Calculated properties

At the OFR2 level, Sr₂Au₂GeSi [P4mm] shows a density of states within about 0.2 eV of the Fermi level of 0.570 states/eV per atom. At the rev-vdW-DF2 level, AuSnSb₂ [Cmmm] (external pressure of 0.5 GPa) (remark: doubtful) shows a density of states within about 0.2 eV of the Fermi level of 0.493 states/eV per atom. At the optB86b-vdW level, BaCu₂Al [R3̄m] shows a density of states within about 0.2 eV of the Fermi level of 0.527 states/eV per atom and a mean Fermi velocity of 5.634 10⁵ m/s. According to OFR2, Sr2ScWS3O3 [Cm] (remark: doubtful: a missing or small moment may come from starting with too little spin, or none) has a density of states within about 0.2 eV of the Fermi level of 0.256 states/eV per atom. According to DFT-PBEsol, Pd₂CuZn [P4mm] has a density of states within about 0.2 eV of the Fermi level of 0.361 states/eV per atom, a mean Fermi velocity of 6.879 10⁵ m/s, a Drude plasma energy (mean over directions) of 6.223 eV, a Drude plasma energy (in the basal plane) of 6.295 eV, a Drude plasma energy (along c) of 6.075 eV and a resistivity times mean free path, ρλ (mean over directions) of 9.875 10⁻¹⁶ Ω m². According to DFT-HSE06, BaIr₂Cu [R3m] (-3.6% (0001) biaxial strain) has a density of states within about 0.2 eV of the Fermi level of 0.687 states/eV per atom, a mean Fermi velocity of 3.752 10⁵ m/s, an energy relative to the unstrained cell of 68.78 meV/atom and a mean in-plane stress, positive in tension of -14.25 GPa. At the WC level, TiP-type molybdenum monocarbide (external pressure of 12 GPa) shows a density of states within about 0.2 eV of the Fermi level of 0.345 states/eV per atom. According to vdW-DF-cx, Ni3Sn [P63/mmc] (+0.8% biaxial strain in the (10-10) plane) has a density of states within about 0.2 eV of the Fermi level of 0.594 states/eV per atom.